DFT results

crystal, symmetry, system, functional, remark, result, experimental value
rhombohedral AgFr5Sb2, No. 166, "As-for-Sb substitution (As_Sb), on 1 of 8 sublattice sites", HSE06, -, computed maximum gap around the Fermi energy 0.714 eV; computed E_gap (HOMO-LUMO) 0.714 eV, -
BaHOBr, Pnma, "I substituting for Br, 1 in 8", HSE06, -, computed maximum gap around the Fermi energy 5.489 eV; computed E_gap (HOMO-LUMO) 5.489 eV, -
scheelite-type barium molybdate, -, -, DD-RSH-CAM, -, computed maximum gap around the Fermi energy 7.335 eV; computed E_gap (HOMO-LUMO) 7.335 eV, "optical gap = 4.47 eV (scheelite, powder, ball-milled 30 min at 850 rpm, crystallite size 27 nm, UV-Vis absorption)"
CoAuF6, -, 2D slab, HSE06, -, computed maximum gap around the Fermi energy 3.399 eV; computed E_gap (HOMO-LUMO) 3.399 eV; max. atomic spin moment m_s 3.137 μB, -
Hf4S2Se5Te, Pm, -, HISS, -, computed maximum gap around the Fermi energy 0.725 eV; computed E_gap (HOMO-LUMO) 0.725 eV, -
PtHf2Se4Te2, -, "Bi-for-Te substitution (Bi_Te) (next to 2 Hf and 1 Pt) in a sheet, on 1 of 10 sublattice sites", HSE06, "doubtful: the run may have ended in a false, metastable or unconverged electronic or spin state", computed maximum gap around the Fermi energy 0.848 eV, -
orthorhombic calcium orthostannate (Ca2SnO4), No. 55, "Zr-for-Ca substitution (Zr_Ca), on 1 of 8 sublattice sites", B3PW91, -, computed maximum gap around the Fermi energy 2.186 eV; computed E_gap (HOMO-LUMO) 1.971 eV, undoped Ca2SnO4 (Pbam): band gap = 5.05 eV
trigonal Cu3CsO2, No. 164, -, LDA, -, computed maximum gap around the Fermi energy 1.425 eV; computed E_gap (HOMO-LUMO) 1.425 eV, -